Simulation summary

Calculations on BaCu₂O₃ (Cmmm, orthorhombic) (at T = 600 K) with r²SCAN yield a lattice thermal conductivity (a) of 4.3 W/(m K), a lattice thermal conductivity (b) of 3.6 W/(m K) and a lattice thermal conductivity (c) of 1.7 W/(m K).
Calculations on Ba₆Co₂N₆O (R3̄, rhombohedral) with r²SCAN (remark: has imaginary modes; without LO-TO splitting) yield a top optical phonon of 756 cm-1.